According to r2SCAN shifted to the HSE06 gap, CuMg2Nb2O8 in C2/c has a direct optical absorption onset E_onset at 1 μm⁻¹ of 3.38 eV, a calculated offset of the absorption onset above the band gap of 0.04 eV, a direct optical absorption onset E_onset at 10 μm⁻¹ of 5.19 eV, a direct contribution to the absorption coefficient at 589 nm of 0.00 per μm and a limiting efficiency of a 0.5-micrometre-thick solar cell based on the direct absorption spectrum of 1.5 %.